Calculated properties

MACE-MPA-0 (machine-learned potential) run on Sr2FeTaO6 (P4/mmm), +0.5% uniaxial strain along [100] finished: energy relative to the unstrained cell = 0.249 meV/atom, uniaxial stress, positive in tension = 1.212 GPa
MACE-MPA-0 (machine-learned potential) run on monoclinic gallium oxide, +0.75% biaxial strain parallel to (010) finished: energy relative to the unstrained cell = 1.154 meV/atom, mean in-plane stress, positive in tension = 2.232 GPa
PET-OMat-S (machine-learned potential) run on TiMo (C2/m, #12), uniaxial strain ∥ [001]: +0.75% finished: energy relative to the unstrained cell = 0.343 meV/atom, uniaxial stress, positive in tension = 0.896 GPa
PBE run on GeTiO4 (F-43m, #216), -4.5% biaxial strain parallel to (001) finished: energy relative to the unstrained cell = 21.10 meV/atom, mean in-plane stress, positive in tension = -3.157 GPa
MACE-MPA-0 (machine-learned potential) run on ordered PbS0.875Se0.125 (P2/m, #10), +0.75% biaxial strain parallel to (001) finished: energy relative to the unstrained cell = 0.634 meV/atom, mean in-plane stress, positive in tension = 0.487 GPa
MACE-MPA-0 (machine-learned potential) run on Ti2MoFe (P2/m, #10), uniaxially strained by +2% along [001], zero transverse strain finished: energy relative to the unstrained cell = 4.321 meV/atom, uniaxial stress, positive in tension = 4.501 GPa
PBE run on BaCdPF (P4/nmm), +4.5% biaxial strain in the (001) plane, other dimensions held finished: energy relative to the unstrained cell = 30.39 meV/atom, mean in-plane stress, positive in tension = 4.355 GPa
r²SCAN run on Ag3CuNi2Sn2 (Pm, #6), uniaxial strain ∥ [001]: +1% finished: energy relative to the unstrained cell = 0.422 meV/atom, uniaxial stress, positive in tension = 0.900 GPa
CHGNet 0.3.0 (machine-learned potential) run on HfZr3O8 (C2/m), -4.5% uniaxial strain along [010] finished: energy relative to the unstrained cell = 23.96 meV/atom, uniaxial stress, positive in tension = -13.00 GPa
MACE-MPA-0 (machine-learned potential) run on Ta3Nb3V2N8 (P3m1), -1.6% biaxial strain in the (0001) plane finished: energy relative to the unstrained cell = 11.51 meV/atom, mean in-plane stress, positive in tension = -11.30 GPa
PET-OMAD-S (machine-learned potential) run on Pb6CdZnSe8 (P2/m, #10), -1.5% biaxial strain parallel to (001) finished: energy relative to the unstrained cell = 2.222 meV/atom, mean in-plane stress, positive in tension = -0.904 GPa
PBEsol run on ScGaAl2N4 (P3m1, #156), +1.5% biaxial strain parallel to (0001) finished: energy relative to the unstrained cell = 5.305 meV/atom, mean in-plane stress, positive in tension = 4.890 GPa
LDA run on NbMnCoAl (F-43m, #216), -1.5% biaxial strain parallel to (001) finished: energy relative to the unstrained cell = 7.548 meV/atom, mean in-plane stress, positive in tension = -6.386 GPa
LDA run on AlInGa6P2As6 (Cm), +0.75% shear strain between [100] and [010] finished: energy relative to the unstrained cell = 0.185 meV/atom, shear stress = 0.353 GPa
SevenNet-0 (machine-learned potential) run on ScIn2GaN4 (Cm, #8), -0.5% biaxial strain parallel to (001) finished: energy relative to the unstrained cell = 0.454 meV/atom, mean in-plane stress, positive in tension = -1.003 GPa
PBE+D3(BJ) run on ordered In0.75Ga0.25Se (P3m1, #156), uniaxially strained by +2% along [11-20], zero transverse strain finished: energy relative to the unstrained cell = 1.939 meV/atom, uniaxial stress, positive in tension = 1.304 GPa
PET-OMat-S (machine-learned potential) run on CuNiF4 (Cmmm, #65), uniaxial strain ∥ [100]: -3% (remark: doubtful: it relaxed to a cell whose proportions differ from the given one's by over 8%) finished: energy relative to the unstrained cell = 5.047 meV/atom, uniaxial stress, positive in tension = -4.757 GPa
GFN1-xTB (tight binding) run on InGaAl8As10 (Cm, #8), +2% biaxial strain parallel to (100) finished: energy relative to the unstrained cell = 6.171 meV/atom, mean in-plane stress, positive in tension = 2.202 GPa
CHGNet 0.3.0 (machine-learned potential) run on tin disulfide (SnS2) (Fd-3m, #227), +1% biaxial strain parallel to (001) finished: energy relative to the unstrained cell = 0.415 meV/atom, mean in-plane stress, positive in tension = 0.241 GPa
PET-MAD-S 1.6+D3(BJ) (machine-learned potential) run on ordered Ba0.25Sr0.75F2 (R-3m, #166), (0001) biaxial strain, ε∥ = +1%, ε⊥ = 0 finished: energy relative to the unstrained cell = 1.658 meV/atom, mean in-plane stress, positive in tension = 1.543 GPa
MACE-MPA-0 (machine-learned potential) run on manganese telluride (MnTe) (Cmcm, #63), uniaxial strain ∥ [010]: -1% (remark: doubtful: it relaxed to a cell whose proportions differ from the given one's by over 8%) finished: energy relative to the unstrained cell = 0.337 meV/atom, uniaxial stress, positive in tension = -0.450 GPa
PET-OMAD-S+D3(BJ) (machine-learned potential) run on Hg2ZnTe3 (Imm2, #44), -0.75% biaxial strain parallel to (010) finished: energy relative to the unstrained cell = 0.751 meV/atom, mean in-plane stress, positive in tension = -0.517 GPa
PET-OMat-S (machine-learned potential) run on β-manganese pyrovanadate (C2/m, #12), +3% biaxial strain parallel to (100) finished: energy relative to the unstrained cell = 8.014 meV/atom, mean in-plane stress, positive in tension = 3.345 GPa
MEAM (force field) run on Mn2FeCo (P4mm, #99), -1.5% biaxial strain parallel to (110) finished: energy relative to the unstrained cell = 5.298 meV/atom, mean in-plane stress, positive in tension = -4.929 GPa